{"formula": "interstitial oxygen just below the silicon-terminated (112) surface of tetragonal MoSi2", "case": "O areal density 1.2 nm⁻², energetically preferred site between 2.15 and 4.3 Å deep", "xc": "rev-vdW-DF2", "remark": "this method missed its lab check on pure metals", "reaction energy for H2O(g) → O(absorbed) + H2(g) (negative if exothermic) [eV]": 2.46, "energy relative to the adsorbed state O* [eV]": 3.39}
{"formula": "subsurface interstitial C under the Ni/Si-terminated NiSi(111) surface", "case": "axes b < a < c, 1.3 C atoms/nm², most stable site up to 2.15 Å deep", "xc": "rev-vdW-DF2", "remark": "this method missed its lab check on pure metals; a host atom moved far off its site", "energy of absorption of carbon with respect to gaseous CH4 minus 2 H2 (negative when exothermic) [eV]": 2.88, "energy relative to the adsorbed state C* [eV]": 0.91}